initially bare amorphous HfO2, then modified (added HF: 0.8 per nm²), recoil ejection of F from the surface, kick along the outward normal to the F atom, which has 1 F-Hf bond to the surface and lies 0.21 Å below the highest atom, 1.19 nm² cell at 0 K, one trajectory after a recoil of 7.94 eV / r2SCAN molecular dynamics (remark: the fragment may still share charge with the slab where its flight was stopped; a learned potential made the glass) / force pulling the F back (at 6.2 fs): 3.58 eV/Å / force pulling the F back (at 13.25 fs): 2.65 eV/Å / force pulling the F back (at 19.95 fs): 1.93 eV/Å / force pulling the F back (at 28.84 fs): 1.25 eV/Å / force pulling the F back (at 37.84 fs): 0.89 eV/Å / force pulling the F back (at 48.34 fs): 0.50 eV/Å